Simulation summary

With r2SCAN, we obtain for tetragonal Ir1 Nb1 Ti2 (No. 131) a colour parameter L* of 84, a CIE a* of -2, a b* value of 5 and a C* value in CIELAB color space of 5.
Calculations on cubic Cu4 Ru1 Sc1 (No. 216) with r2SCAN yield a colour parameter L* of 85, a CIE a* of -5, a b* value of 2 and a C* value in CIELAB color space of 6.
With r2SCAN, we obtain for orthorhombic Al3 Au2 Sr3 (No. 63) a colour parameter L* of 75, a CIE a* of 3, a b* value of 2 and a C* value in CIELAB color space of 4.
Calculations on rhombohedral Mn1 O2 Te1 (No. 166) with r²SCAN+U yield a colour parameter L* of 82, a CIE a* of 0.00, a b* value of 5 and a C* value in CIELAB color space of 5.
Calculations on Ca2AgSi (P21/m) with r2SCAN yield a colour parameter L* of 78, a CIE a* of 0.00, a b* value of 8 and a C* value in CIELAB color space of 8.
With r2SCAN, we obtain for tetragonal Nb1 Pd4 Zn5 (No. 123) a colour parameter L* of 81, a CIE a* of 1, a b* value of 9 and a C* value in CIELAB color space of 9.
Calculations on HfZr4Ru (C2/m) with r2SCAN yield a colour parameter L* of 79, a CIE a* of 2, a b* value of 0.00 and a C* value in CIELAB color space of 2.
Calculations on hexagonal Ge2 Pt1 Rh1 Zn4 (No. 187) with r2SCAN yield a colour parameter L* of 78, a CIE a* of -1, a b* value of 0.00 and a C* value in CIELAB color space of 1.
Calculations on SrAg2Ga2 (I4/mmm) with r2SCAN yield a colour parameter L* of 84, a CIE a* of 3, a b* value of -2 and a C* value in CIELAB color space of 4.
Calculations on orthorhombic As5 Sc1 Zr4 (No. 71) with r2SCAN yield a colour parameter L* of 67, a CIE a* of -1, a b* value of -2 and a C* value in CIELAB color space of 2.
With r2SCAN, we obtain for tetragonal Nb4 Sb4 Ta1 (No. 87) a colour parameter L* of 75, a CIE a* of 0.00, a b* value of 4 and a C* value in CIELAB color space of 4.
With r2SCAN, we obtain for Ca2YCu9 (R-3m) a colour parameter L* of 83, a CIE a* of 0.00, a b* value of 8 and a C* value in CIELAB color space of 8.